DFT results

When ordered Hf0.5Ti0.5O2 in Pnc2, no. 30 (-2.4% biaxial strain in the (001) plane) is calculated with PBEsol, the cell volume per atom is 10.9 Å^3/atom.